DFT (PBEsol) predicts that hexagonal tungsten mononitride (space group P63mc) (remark: doubtful: it includes the strain energy of another functional's geometry) has a ΔHf of -0.23 eV per atom. In experiments on WN (phase not stated), the formation enthalpy is -24 kJ/mol.
PBEsol+U gives Cl substituting for F in CaCrF4 (space group I4/mcm) (1 in 16) a net μ_spin per cell of 16 μB and a highest spin magnetic moment among all atomic sites of 3.064 μB.
DFT (PBEsol) predicts that a neutral O-site vacancy in orthorhombic AuCuO (space group Cmme) (24-atom supercell, elemental reference states) (remark: doubtful) has a formation energy of 0.84 eV.
DFT (PBE) predicts that a Cu atom occupying a Ni lattice site in tetragonal Co3NiSi8 (space group I4/mmm) (site fraction 1/4) has an average DOS within approximately ±0.4 eV of the Fermi level of 0.251 states/eV per atom.
DFT (PBEsol) predicts that tetragonal Fe6PtPd (space group P4/mmm) has an average DOS within approximately ±0.4 eV of the Fermi level of 1.147 states/eV per atom, a spin polarization ratio near the Fermi energy of -41.76 % and a highest spin magnetic moment among all atomic sites of 2.674 μB.
DFT (PBE) gives a (010) slab of orthorhombic ordered Ta0.5Nb0.5P (space group Imm2) (thickness t = 5.0 Å) an E_surf of 2.71 J m⁻².
PET-MAD-S 1.6 (machine-learned potential) gives a neutral W vacancy (next to 1 Ge and 9 Si) in W3GeSi5 (space group Fmm2) (27-atom cell, from the pure elements) a formation energy of 3.38 eV.
r2SCAN+D3(BJ) gives orthorhombic NbW3Se8 (space group Pmm2) a V/N of 20.8 Å³/atom.
PET-OMat-S (machine-learned potential) predicts that the (110) surface of CoTi (space group Pm-3m) (6.2 Å film) has an E_surf of 1.76 J m⁻².
DFT (PBE) predicts that triclinic ordered HfSnTe1.5S0.5Se2 (space group P1) has a V/N of 37.2 Å³/atom.
DFT-LDA predicts that a (10-10) slab of trigonal cesium hexafluorozirconate (space group P-3m1) (thickness t = 21.4 Å) has an E_surf of 0.24 J m⁻².
DFT (PBE) gives corundum-type Ti2O3 (space group R-3c) an average DOS within approximately ±0.4 eV of the Fermi level of 0.497 states/eV per atom.
DFT (PBE) predicts that a (100) slab of monoclinic Hf4PtCd (space group C2/m) (thickness t = 5.8 Å) has an average nearest-neighbor distance ⟨dNN⟩ of 2.872 Å, a film thickness (nucleus to nucleus) of 3.517 Å and a shortest interatomic distance d_min of 2.851 Å.
PET-OMat-S+D3(BJ) (machine-learned potential) gives orthorhombic PbSn3O4 (space group Amm2) a V/N of 17.7 Å³/atom.
DFT-LDA gives a (001) slab of monoclinic Co5Ni (space group P2/m) (thickness t = 6.0 Å) a workfunction of 5.20 eV.
DFT (PBEsol) predicts that a (11-20) slab of rhombohedral AuGaTe2 (space group R3m) (thickness t = 6.8 Å) has an electron affinity (EA) of 4.63 eV.
r2SCAN meta-GGA gives a (0001) slab of trigonal MnCu2 (space group P-3m1) (thickness t = 12.5 Å) (remark: doubtful) an average DOS within approximately ±0.2 eV of the Fermi level of 1.079 states/eV per atom.
DFT (PBE) predicts that a Cd atom occupying an Ag lattice site in tetragonal KAg2SbS4 (space group I-42m) (site fraction 1/8) has a lattice parameter a of 6.801 Å, a unit-cell edge length c of 9.308 Å, an average distance from the impurity site to the 4 nearest atoms of 2.609 Å and a relative change in volume per atom of 1.285 %.
optB88-vdW predicts that a free-standing 2D crystal of monoclinic W2MoS6 (space group Cm) (2-layer-thick film) has a calculated lowest direct band-gap energy E_dir of 1.716 eV.
r2SCAN meta-GGA predicts that a (10-10) slab of w-boron nitride (thickness t = 11.0 Å) has an electron affinity (EA) of 2.26 eV. As measured, BN (cubic, F-43m) has an electron affinity of -0.3 eV.
HSE06 hybrid DFT gives a (001) slab of orthorhombic titanium dioxide (space group Pnma) (thickness t = 18.0 Å) an electron affinity (EA) of 3.36 eV. In the lab, TiO2 (rutile, P42/mnm) shows an electron affinity of 4 eV.
WC gives a neutral N-site vacancy (site 8 of 8) in monoclinic ordered Ge1.5Si1.5N4 (space group Cc) (28-atom supercell, elemental reference states) (remark: doubtful: it includes the strain energy of another functional's geometry) a formation energy of 4.62 eV.
r2SCAN+D3(BJ) predicts that a free-standing 2D crystal of beta-gallium(II) sulfide (3-layer-thick film) has a cleavage energy of 0.27 J m⁻².
r2SCAN meta-GGA predicts that an O atom occupying a N lattice site (next to 2 Al) in monoclinic In2Al2N3P (space group Cm) (site fraction 1/12) has a ΔE_sub of -2.02 eV.